First-principles data

Formula & Symmetry & Case & Theory & Remark & Result \\
\hline
Pb2CdSnTe4 & P4mm & (110) surface, 12.6 Å film & DFT-LDA & - & DOS within ~0.2 eV of E$_F$ 0.066 states/eV per atom \\
Al13Ge2P10Sb5 & P1 & close pair & DFT-LDA & doubtful: it includes the strain energy of another functional's geometry & pair association energy (negative favors association) 0.199 eV \\
In$_4$GaP$_2$As$_3$ & P1 & neutral V$_\text{P}$ defect (next to 1 Ga and 3 In), 30-atom cell, from the pure elements & r²SCAN+D4 & - & defect formation energy 2.99 eV \\
TaWMo$_3$S$_{10}$ & Cm & free-standing 2D crystal, 1 layer & r2SCAN meta-GGA & - & DOS within ~0.2 eV of E$_F$ 0.229 states/eV per atom \\
rock-salt GaTe & Fm-3m & (110) surface, 4.1 Å film & HSE06 hybrid DFT & - & electron work function 4.90 eV \\
Sn4BiTe5 & I4/m & - & HSE06 hybrid DFT & - & calculated bandgap energy 0.00 eV \\
CsPrCdTe$_3$ & Cmcm & - & DFT (PBEsol) & - & magnetic moment 0.33 μB per atom \\
LaRhNiSnAs & P4/nmm & - & vdW-DF-cx & doubtful: it includes the strain energy of another functional's geometry & heat of formation -0.77 eV atom⁻¹ \\
(100) Ag$_2$SbS$_3$ surface & Imm2 & 9.2 Å film & DFT-LDA & doubtful: it includes the strain energy of another functional's geometry & surface formation energy 0.26 J/m2 \\
MgB$_2$S$_4$ & I4/m & - & HSE06 hybrid DFT & - & calculated direct band gap 3.314 eV; hole effective mass m$_h$* harmonically averaged over directions 0.637 m_0 \\
(11-20) cesium hexafluoroaurate surface & R-3m & 12.1 Å film & HSE06 hybrid DFT & - & calculated bandgap energy 4.58 eV \\
Ti$_6$MnIn$_2$ & P-62m & Hg$_\text{In}$ defect, 1 in 6 & r2SCAN meta-GGA & - & cell length a 7.665 Å; cell length c 3.126 Å; average bond length at the dopant site (11 nearest neighbors) 2.960 Å; relative change in volume per atom -0.302 % \\
Ba$_2$AgO$_6$I & R-3 & Se$_\text{I}$ defect, 1 in 4 & DFT (PBEsol) & - & energy of substitution 0.23 eV \\
YCu$_3$Al$_2$ & Cmcm & neutral Y$_\text{Al}$ defect, 24-atom cell, from the pure elements & PET-OMat-S (machine-learned potential) & - & defect formation energy 1.86 eV \\
SnGe3O8 & P2/m & Se substituting for O (site 3 of 4), 1 in 32 & AM05 & doubtful: it includes the strain energy of another functional's geometry & energy of substitution 4.99 eV \\
Sb2S3 & P21/c & sheet, 4 layers & optPBE-vdW & - & conduction band minimum below the vacuum level 4.06 eV \\
TiSnSSe$_3$ & - & neutral Sn$_\text{Se}$ defect (site 4 of 6) in a sheet, 36-atom cell & HSE06 hybrid DFT & doubtful & electron work function 5.30 eV \\
(11-20) Cs$_2$AgAuTe$_2$ surface & P-6m2 & 4.7 Å film & PET-MAD-S 1.6 (machine-learned potential) & - & surface formation energy 0.19 J/m2 \\
Mg$_2$ScZn & P4mm & - & r2SCAN meta-GGA & - & DOS within ~0.4 eV of E$_F$ 0.628 states/eV per atom \\
(010) KNaZnO$_2$ surface & C2/c & 9.6 Å film & MACE-MPA-0 (machine-learned potential) & - & surface formation energy 0.53 J/m2 \\
La$_3$In$_2$Ga$_2$ & C2/m & - & DFT (PBEsol) & - & Debye characteristic temperature from elastic data 223.3 K \\
CsLi$_2$Br$_3$ & P-4m2 & Se$_\text{Br}$ defect (4-fold site), 1 in 24 & DFT (PBEsol) & - & net spin magnetic moment per cell 1 μB; largest local spin magnetic moment μ$_{spin}$ 0.537 μB \\
(010) Sr$_3$InAlSi$_2$ surface & Imm2 & 9.5 Å film & HSE12s & - & DOS within ~0.2 eV of E$_F$ 0.431 states/eV per atom \\
B2 TiCo & Pm-3m & Bi$_\text{Co}$ defect, 1 in 16 & r2SCAN meta-GGA & - & energy of substitution 2.35 eV \\